DFT results

Compound	Symmetry	Case	Method	Remark	Result
M'-type dysprosium orthotantalate	-	-	EV93	not the ground state	calculated band gap 0.55 eV
(11-20)-oriented Mn₃Fe₄ surface	R3m	slab thickness = 6.1 Å	DFT (PBEsol)	not the ground state; doubtful	mean distance to the nearest neighbour 2.391 Å; distance between the film's outermost nuclei 4.876 Å; shortest distance between two atoms 2.369 Å
AsP₃	-	Te-for-As substitution (TeAs) in a sheet, 1-in-12 replacement	HSE06 hybrid DFT	-	calculated widest gap near the Fermi level 1.315 eV; calculated gap between filled and empty levels 1.315 eV; net spin moment of the cell 1 μB; largest spin moment on one atom 0.343 μB
(1 1 0)-oriented TiCoAgAl surface	P4mm	slab thickness = 8.0 Å	SOGGA	-	density of states within about 0.2 eV of the Fermi level 0.760 states/eV per atom
HoRh2B2C	I4/mmm	-	PBEsol+SOC	not the ground state	calculated band gap 0.00 eV
D022 VPt₃	-	Sn-for-vanadium substitution (Sn_V), 1-in-9 replacement	r2SCAN meta-GGA	-	substitution energy 1.13 eV
CrIr₆Pd	P4/mmm	-	r2SCAN meta-GGA	doubtful	net magnetic moment 0.03 μB/atom
Ga2NP	Cm	neutral Ga-on-P antisite (site 2 of 2), 32-atom cell, from the pure elements	PET-MAD-S 1.6 (machine-learned potential)	-	formation energy 2.46 eV
Zr₅Si₃N	P6₃/mcm	Sb-for-Si substitution (SbSi), 1-in-12 replacement	DFT-LDA	doubtful: it includes the strain energy of another functional's geometry	substitution energy 0.45 eV
V6RuCo	Pm-3	Cu substituting for Co, 1 in 4	DFT-LDA	doubtful: it includes the strain energy of another functional's geometry	substitution energy 0.99 eV
(0 1 0)-oriented Si₃CSn₂ surface	Cm	slab thickness = 5.8 Å	DFT (PBEsol)	-	surface energy 1.08 J/m2
Ac₂MnO₂Se₂	P-1	neutral Se self-interstitial (Seᵢ), supercell size: 28 atoms	RS-DDH	-	calculated widest gap near the Fermi level 2.660 eV; calculated gap between filled and empty levels 2.660 eV; net spin moment of the cell 0.000 μB; largest spin moment on one atom 4.207 μB
NiCuF₆	R-3	-	r2SCAN meta-GGA	doubtful	net magnetic moment 0.12 μB/atom
Sr₃Ir₄Sn₄	I-42m	neutral Sn on the Sr site (SnSr), supercell size: 33 atoms	DFT (PBEsol)	-	density of states within about 0.4 eV of the Fermi level 0.493 states/eV per atom
Sr₂Pb₄TeSe₅	C2/m	-	vdW-DF3-opt2	doubtful: it includes the strain energy of another functional's geometry	formation energy -1.05 eV/atom
HfZr2CN2	I4/mmm	P substituting for C, 1 in 5	MACE-MPA-0 (machine-learned potential)	-	substitution energy 1.02 eV
PtCo3Al4	Im-3m	-	DFT (PBEsol)	-	density of states within about 0.4 eV of the Fermi level 0.487 states/eV per atom; spin polarisation near the Fermi level 21.65 %; largest spin moment on one atom 0.447 μB
HfCo₅	F-43m	Ni-for-Co substitution (NiCo) (16-fold site), 1-in-20 replacement	DFT-LDA	-	density of states within about 0.4 eV of the Fermi level 1.385 states/eV per atom; spin polarisation near the Fermi level -66.78 %; net spin moment of the cell 24.96 μB; largest spin moment on one atom 1.658 μB
CsCl-type PdCu	-	Re-for-Cu substitution (ReCu), 1-in-16 replacement	MS-B86bl	doubtful: it includes the strain energy of another functional's geometry	substitution energy 0.92 eV
TaW₂Mo₂Si₁₀	I4/mmm	Sn-for-Si substitution (SnSi) (next to 5 Si, 1 Ta and 4 W), 10% Sn-doped	SOGGA11	-	density of states within about 0.4 eV of the Fermi level 0.207 states/eV per atom
VAu	P2₁/m	-	DFT (PBEsol)	without LO-TO splitting	highest zone-center phonon frequency 285 cm-1
Zr₂Co₂Al	Immm	-	DFT (PBEsol)	-	density of states within about 0.4 eV of the Fermi level 0.915 states/eV per atom
(10-11)-oriented FeCo₄ surface	P-3m1	slab thickness = 8.5 Å	HSE06 hybrid DFT	-	calculated band gap 0.00 eV
(1 0 0)-oriented NaLiSeO₄ surface	I-4	slab thickness = 10.5 Å	HSE06 hybrid DFT	-	calculated band gap 5.91 eV